Calculated properties

aqueous Si-O scission with H2PO4⁻ as the etching species (Si(OH)2F-OSiH3 cluster for SiO2), extra explicit waters: 3, etchant: 1 M, mechanism: associative by ωB97M-V/SMD//B3LYP-D4 (remark: this method missed its lab check) → gas-phase ΔE_el part of the activation Gibbs energy at 25 °C -117.9 kJ mol⁻¹, implicit solvation term in ΔG‡ (25 °C) 94.0 kJ mol⁻¹, zero-point component ΔE_ZPE of the Gibbs activation energy at 25 °C 10.5 kJ mol⁻¹, thermal enthalpy term ΔH‡_therm of the Gibbs energy of activation at 25 °C -2.9 kJ mol⁻¹, −TΔS contribution to ΔG‡ at 25 °C 60.8 kJ mol⁻¹
aqueous Si–N hydrolysis of the Si(NH2)2(OH)-NHSiH3 cluster model of SiN_x with water as the attacking species, in neat water with 3 additional explicit waters, associative route by ωB97M-V/SMD//B3LYP-D4 (remark: this method missed its lab check; ωB97M-V's Si-N barriers are far below those from measured etch rates) → gas-phase ΔE_el part of the activation Gibbs energy at 25 °C 94.3 kJ mol⁻¹, implicit solvation term in ΔG‡ (25 °C) -87.3 kJ mol⁻¹, zero-point component ΔE_ZPE of the Gibbs activation energy at 25 °C 10.9 kJ mol⁻¹, thermal enthalpy term ΔH‡_therm of the Gibbs energy of activation at 25 °C 0.8 kJ mol⁻¹, −TΔS contribution to ΔG‡ at 25 °C 40.0 kJ mol⁻¹
aqueous etch step in which H2O, aided by ethylenediamine (en), breaks the Ge-Si bond of the SiGe model cluster Ge(SiH3)(OH)2-SiH3, extra explicit waters: 3, etchant: 1 M, mechanism: associative by ωB97M-V/SMD//B3LYP-D4 (remark: this method missed its lab check; ωB97M-V's barriers for Ge and SiGe are far above those from measured etch rates) → gas-phase ΔE_el part of the activation Gibbs energy at 25 °C 54.2 kJ mol⁻¹, implicit solvation term in ΔG‡ (25 °C) -19.2 kJ mol⁻¹, zero-point component ΔE_ZPE of the Gibbs activation energy at 25 °C 6.8 kJ mol⁻¹, thermal enthalpy term ΔH‡_therm of the Gibbs energy of activation at 25 °C 1.0 kJ mol⁻¹, −TΔS contribution to ΔG‡ at 25 °C 50.9 kJ mol⁻¹
Si-Si bond cleavage in Si(OH)3-SiH3 (a cluster model of silicon) by HCl in aqueous solution, microsolvated by 3 additional H2O, c(preassociated etchant) = 1 mol/L, direct path without an adduct by ωB97M-V/SMD//B3LYP-D4 (remark: this method missed its lab check) → gas-phase ΔE_el part of the activation Gibbs energy at 25 °C 49.7 kJ mol⁻¹, implicit solvation term in ΔG‡ (25 °C) 25.9 kJ mol⁻¹, zero-point component ΔE_ZPE of the Gibbs activation energy at 25 °C -1.2 kJ mol⁻¹, thermal enthalpy term ΔH‡_therm of the Gibbs energy of activation at 25 °C 3.4 kJ mol⁻¹, −TΔS contribution to ΔG‡ at 25 °C 42.9 kJ mol⁻¹
splitting of Si(OSiH3)2(OH)–CH3 (a cluster mimicking low-k organosilica) at the Si–C bond by OH⁻ under aqueous conditions, extra explicit waters: 3, etchant: 1 M, mechanism: associative by ωB97M-V/SMD//B3LYP-D4 (remark: this method missed its lab check) → gas-phase ΔE_el part of the activation Gibbs energy at 25 °C 108.6 kJ mol⁻¹, implicit solvation term in ΔG‡ (25 °C) 33.2 kJ mol⁻¹, zero-point component ΔE_ZPE of the Gibbs activation energy at 25 °C -6.5 kJ mol⁻¹, thermal enthalpy term ΔH‡_therm of the Gibbs energy of activation at 25 °C -3.6 kJ mol⁻¹, −TΔS contribution to ΔG‡ at 25 °C 8.2 kJ mol⁻¹
the aqueous cleavage of the Si-Ge bond of Si(GeH3)(OH)2-GeH3 (a cluster model of SiGe) by water (helped by F⁻), 3 further explicit waters, etchant at 1 mol/L, direct path with no adduct by ωB97M-V/SMD//B3LYP-D4 (remark: this method missed its lab check; ωB97M-V's barriers for Ge and SiGe are far above those from measured etch rates) → gas-phase ΔE_el part of the activation Gibbs energy at 25 °C -74.8 kJ mol⁻¹, implicit solvation term in ΔG‡ (25 °C) 74.9 kJ mol⁻¹, zero-point component ΔE_ZPE of the Gibbs activation energy at 25 °C 1.1 kJ mol⁻¹, thermal enthalpy term ΔH‡_therm of the Gibbs energy of activation at 25 °C -1.3 kJ mol⁻¹, −TΔS contribution to ΔG‡ at 25 °C 58.3 kJ mol⁻¹
Si(SiH3)F2-SiH3 + HO2⁻ (aqueous Si–Si cleavage, O–O bond retained, Si cluster model), extra explicit waters: 3, etchant: 1 M, mechanism: associative by ωB97M-V/SMD//B3LYP-D4 (remark: this method missed its lab check; rough, as its top isn't a saddle) → gas-phase ΔE_el part of the activation Gibbs energy at 25 °C 126.9 kJ mol⁻¹, implicit solvation term in ΔG‡ (25 °C) -39.7 kJ mol⁻¹, zero-point component ΔE_ZPE of the Gibbs activation energy at 25 °C -11.9 kJ mol⁻¹, thermal enthalpy term ΔH‡_therm of the Gibbs energy of activation at 25 °C 4.1 kJ mol⁻¹, −TΔS contribution to ΔG‡ at 25 °C -10.0 kJ mol⁻¹
aqueous Ge–H oxidation of Ge, modeled by the cluster Ge(GeH3)3-H, with HO2⁻ as the oxidizing agent, single-step oxidation in 1 M etchant, 3 extra water molecules treated explicitly by ωB97M-V/SMD//B3LYP-D4 (remark: this method missed its lab check; probably too high, as this functional overestimates saddles with a long O-O bond; ωB97M-V's barriers for Ge and SiGe are far above those from measured etch rates) → gas-phase ΔE_el part of the activation Gibbs energy at 25 °C 42.7 kJ mol⁻¹, implicit solvation term in ΔG‡ (25 °C) 39.6 kJ mol⁻¹, zero-point component ΔE_ZPE of the Gibbs activation energy at 25 °C -4.7 kJ mol⁻¹, thermal enthalpy term ΔH‡_therm of the Gibbs energy of activation at 25 °C 3.6 kJ mol⁻¹, −TΔS contribution to ΔG‡ at 25 °C 46.5 kJ mol⁻¹